Computed values

h-BN [P63/mmc], vacancy of B, at the measured lattice, charge -3, atom: N with 3 B at 1.42 to 1.66 Å, 1.9 Å from the defect by HSE06 ΔSCF on r²SCAN geometries (remark: such values missed their lab check) -> N 1s core-level shift (CLS) referenced to the ideal bulk crystal -4.06 eV
gas-phase dissociative ionization e⁻ + Ta(NtBu)Cl3 → Ta(NtBu)Cl2 + Cl⁺ + 2 e⁻ by PBE0-D3(BJ)//ωB97X-D3(BJ) (remark: not checked against measurements) -> minimum energy thermochemically required for the reaction at 0 K 17.88 eV